CCH₂CH₂CCCH₂CHC(ads) → CCH₂CH₂CCCHCHC(ads) + H(ads) on the Ir(111) surface by harmonic transition-state theory on r2SCAN+rVV10//rev-vdW-DF2 (remark: the same calculation in rev-vdW-DF2 missed its lab check on barriers) → log10 of the forward rate constant in s⁻¹ at 200 °C 2.4, log10 of the forward rate constant in s⁻¹ at 300 °C 4.3, log10 of the forward rate constant in s⁻¹ at 400 °C 5.7, log10 of the backward rate constant in site⁻¹ s⁻¹ at 300 °C and unit coverages 3.5
the reaction CH3C(CH2)CH2* → CH3C(CH)CH2* + H* on Si-terminated Mo3Si(110) by harmonic transition-state theory on RPBE//rev-vdW-DF2 → log10 of the forward rate constant in s⁻¹ at 200 °C 1.5, log10 of the forward rate constant in s⁻¹ at 300 °C 3.3, log10 of the forward rate constant in s⁻¹ at 400 °C 4.6, log10 of the backward rate constant in site⁻¹ s⁻¹ at 300 °C and unit coverages 7.1
NH₃* dissociation to NH₂* + H* on CO/Mo(110) with 7.1 CO species/nm², in-plane cell area 1.12 nm² by harmonic transition-state theory on RPBE//rev-vdW-DF2 (remark: the layer rearranges into a higher form than its reference, and a lower one may exist) → log10 of the forward rate constant in s⁻¹ at 200 °C 0.8, log10 of the forward rate constant in s⁻¹ at 300 °C 2.8, log10 of the forward rate constant in s⁻¹ at 400 °C 4.3, log10 of the backward rate constant in site⁻¹ s⁻¹ at 300 °C and unit coverages -0.4
reaction Al(CH3CH(CH2)CH3)3Br* + TiBr3* → Al(CH3CH(CH2)CH3)2Br* + Ti(CH3CH(CH2)CH3)Br3* on Al-terminated γ-TiAl(110) by harmonic transition-state theory on optB88-vdW//rev-vdW-DF2 (remark: the same calculation in rev-vdW-DF2 missed its lab check on barriers) → log10 of the forward reaction rate per site in s⁻¹ at unit coverages and 200 °C 4.2, log10 of the forward reaction rate per site in s⁻¹ at unit coverages and 300 °C 5.6, log10 of the forward reaction rate per site in s⁻¹ at unit coverages and 400 °C 6.5, log10 of the backward rate constant in site⁻¹ s⁻¹ at 300 °C and unit coverages 3.8
the reaction Ru(C2H5)Cp(CO)* → RuCp(CO)* + C2H5* on Ru(10-11) by harmonic transition-state theory on rev-vdW-DF2 (remark: this method missed its lab check on barriers; a bond is so stretched that an adsorbate may be little more than its pieces; the barrier may be far too high, as the path may not begin at the reactant's lowest pose; the path may not begin at the reactant's pose) → log10 of the forward rate constant in s⁻¹ at 200 °C 2.2, log10 of the forward rate constant in s⁻¹ at 300 °C 3.9, log10 of the forward rate constant in s⁻¹ at 400 °C 5.0
Ta(NH₂)Br₃(ads) → Ta(NH)Br₃(ads) + H(ads) on ε-TaN(101̄1) (N termination) by harmonic transition-state theory on r2SCAN+rVV10//rev-vdW-DF2 (remark: the same calculation in rev-vdW-DF2 missed its lab check on barriers) → log10 of the forward rate constant in s⁻¹ at 200 °C 3.2, log10 of the forward rate constant in s⁻¹ at 300 °C 5.0, log10 of the forward rate constant in s⁻¹ at 400 °C 6.2, log10 of the backward rate constant in site⁻¹ s⁻¹ at 300 °C and unit coverages -4.6
the reaction CH3NHCH2* → CH3NHCH* + H* on Rh(111) by harmonic transition-state theory on rev-vdW-DF2 (remark: this method missed its lab check on barriers) → log10 of the forward rate constant in s⁻¹ at 200 °C 9.4, log10 of the forward rate constant in s⁻¹ at 300 °C 10.0, log10 of the forward rate constant in s⁻¹ at 400 °C 10.5, log10 of the backward rate constant in site⁻¹ s⁻¹ at 300 °C and unit coverages 7.8
CNH* dissociation into NH* and C* on the Al-terminated RuAl(100) surface by harmonic transition-state theory on RPBE//rev-vdW-DF2 → log10 of the forward rate constant in s⁻¹ at 200 °C 0.5, log10 of the forward rate constant in s⁻¹ at 300 °C 2.7, log10 of the forward rate constant in s⁻¹ at 400 °C 4.3, log10 of the backward rate constant in site⁻¹ s⁻¹ at 300 °C and unit coverages 4.2
CH₂C(N)CH₂O(ads) → CH₂C(N)CHO(ads) + H(ads) on the Cu(111) surface by harmonic transition-state theory on rev-vdW-DF2 (remark: this method missed its lab check on barriers) → log10 of the forward rate constant in s⁻¹ at 200 °C 4.6, log10 of the forward rate constant in s⁻¹ at 300 °C 6.1, log10 of the forward rate constant in s⁻¹ at 400 °C 7.2, log10 of the backward rate constant in site⁻¹ s⁻¹ at 300 °C and unit coverages 4.7
the reaction Ti(NH2)Br2* → Ti(NH2)Br* + Br* on N/Ti-terminated TiN(100) by harmonic transition-state theory on rev-vdW-DF2 (remark: this method missed its lab check on barriers) → log10 of the forward rate constant in s⁻¹ at 200 °C 5.0, log10 of the forward rate constant in s⁻¹ at 300 °C 6.3, log10 of the forward rate constant in s⁻¹ at 400 °C 7.2, log10 of the backward rate constant in site⁻¹ s⁻¹ at 300 °C and unit coverages 11.5
cyclopentadienyl transfer from adsorbed Al(N(CH₃)₂)(Cp) to the Al/Co-terminated CoAl(110) surface to leave adsorbed Al(N(CH₃)₂) by harmonic transition-state theory on RPBE//rev-vdW-DF2 → log10 of the forward rate constant in s⁻¹ at 200 °C 10.7, log10 of the forward rate constant in s⁻¹ at 300 °C 11.2, log10 of the forward rate constant in s⁻¹ at 400 °C 11.6, log10 of the backward rate constant in site⁻¹ s⁻¹ at 300 °C and unit coverages 9.1
the reaction cyclo[C(CH2CH3)(SiH)CHCHCHCH]* → cyclo[C(CH2CH3)(Si)CHCHCHCH]* + H* on Si-terminated NiSi2(111) by harmonic transition-state theory on RPBE//rev-vdW-DF2 → log10 of the forward rate constant in s⁻¹ at 200 °C 6.5, log10 of the forward rate constant in s⁻¹ at 300 °C 7.9, log10 of the forward rate constant in s⁻¹ at 400 °C 8.9, log10 of the backward rate constant in site⁻¹ s⁻¹ at 300 °C and unit coverages 8.9
surface reaction SiClF₂_ads → SiF₂_ads + Cl_ads on CoSi₂(110), Co/Si termination by harmonic transition-state theory on optB88-vdW//rev-vdW-DF2 (remark: the same calculation in rev-vdW-DF2 missed its lab check on barriers; the saddle has no imaginary mode on a rigid slab) → log10 of the forward rate constant in s⁻¹ at 200 °C 10.6, log10 of the forward rate constant in s⁻¹ at 300 °C 11.0, log10 of the forward rate constant in s⁻¹ at 400 °C 11.3, log10 of the backward rate constant in site⁻¹ s⁻¹ at 300 °C and unit coverages 11.9
the reaction CH2N* → CH2* + N* on Si-terminated hexagonal MoSi2(10-11) by harmonic transition-state theory on optB88-vdW//rev-vdW-DF2 (remark: the same calculation in rev-vdW-DF2 missed its lab check on barriers) → log10 of the forward rate constant in s⁻¹ at 200 °C 3.8, log10 of the forward rate constant in s⁻¹ at 300 °C 5.5, log10 of the forward rate constant in s⁻¹ at 400 °C 6.8, log10 of the backward rate constant in site⁻¹ s⁻¹ at 300 °C and unit coverages 3.1
SiFN(CH₃)₂* dissociation to SiN(CH₃)₂* + F* on Si-terminated PtSi(011) (cell axes ordered b < a < c) by harmonic transition-state theory on optB88-vdW//rev-vdW-DF2 (remark: the same calculation in rev-vdW-DF2 missed its lab check on barriers) → log10 of the forward rate constant in s⁻¹ at 200 °C 4.9, log10 of the forward rate constant in s⁻¹ at 300 °C 6.4, log10 of the forward rate constant in s⁻¹ at 400 °C 7.4, log10 of the backward rate constant in site⁻¹ s⁻¹ at 300 °C and unit coverages 4.1
splitting of SiH₃SiH₂SiH₂* into SiH₃SiH₂* and SiH₂* on the silicon-terminated (021) face of ZrSi₂ (c the shortest axis, b the longest) by harmonic transition-state theory on r2SCAN+rVV10//rev-vdW-DF2 (remark: the same calculation in rev-vdW-DF2 missed its lab check on barriers) → log10 of the forward rate constant in s⁻¹ at 200 °C 5.7, log10 of the forward rate constant in s⁻¹ at 300 °C 7.0, log10 of the forward rate constant in s⁻¹ at 400 °C 7.9, log10 of the backward rate constant in site⁻¹ s⁻¹ at 300 °C and unit coverages 1.2
C₂H₆_ad → 2 CH₃_ad on Al/Ni-terminated NiAl(110) by harmonic transition-state theory on optB88-vdW//rev-vdW-DF2 (remark: the same calculation in rev-vdW-DF2 missed its lab check on barriers; the surface itself rearranges) → log10 of the forward rate constant in s⁻¹ at 200 °C -18.2, log10 of the forward rate constant in s⁻¹ at 300 °C -13.1, log10 of the forward rate constant in s⁻¹ at 400 °C -9.5, log10 of the backward rate constant in site⁻¹ s⁻¹ at 300 °C and unit coverages -1.9, log10 of the reactive sticking coefficient at 300 °C -24.9
Ti(C₂H₅)I₃* → TiI₃* + C₂H₅* on Al-terminated Al₃Ti(110) by harmonic transition-state theory on optB88-vdW//rev-vdW-DF2 (remark: the same calculation in rev-vdW-DF2 missed its lab check on barriers; the saddle has no imaginary mode on a rigid slab) → log10 of the forward rate constant in s⁻¹ at 200 °C 9.6, log10 of the forward rate constant in s⁻¹ at 300 °C 10.3, log10 of the forward rate constant in s⁻¹ at 400 °C 10.7, log10 of the backward rate constant in site⁻¹ s⁻¹ at 300 °C and unit coverages 9.1
CH₃OH* → CH₃* + OH* on Ni(111) by harmonic transition-state theory on RPBE//rev-vdW-DF2 → log10 of the forward rate constant in s⁻¹ at 200 °C -5.7, log10 of the forward rate constant in s⁻¹ at 300 °C -2.5, log10 of the forward rate constant in s⁻¹ at 400 °C -0.2, log10 of the backward rate constant in site⁻¹ s⁻¹ at 300 °C and unit coverages -4.6, log10 of the reactive sticking coefficient at 300 °C -18.8
the reaction MoO2(HBr)(NH2)* → MoO2(NH2)* + HBr* on Mo/N-terminated β-Mo2N(001) by harmonic transition-state theory on optB88-vdW//rev-vdW-DF2 (remark: the same calculation in rev-vdW-DF2 missed its lab check on barriers; only an estimate, as no saddle converged; further bonds break past the saddle) → log10 of the forward rate constant in s⁻¹ at 200 °C 10.9, log10 of the forward rate constant in s⁻¹ at 300 °C 11.2, log10 of the forward rate constant in s⁻¹ at 400 °C 11.5, log10 of the backward rate constant in site⁻¹ s⁻¹ at 300 °C and unit coverages 10.5
elementary step C₂H₅* + * → C₂H₄* + H* on C54-TiSi₂(111) with Si termination by harmonic transition-state theory on rev-vdW-DF2 (remark: this method missed its lab check on barriers) → log10 of the forward rate constant in s⁻¹ at 200 °C -0.8, log10 of the forward rate constant in s⁻¹ at 300 °C 1.4, log10 of the forward rate constant in s⁻¹ at 400 °C 3.0, log10 of the backward rate constant in site⁻¹ s⁻¹ at 300 °C and unit coverages 4.5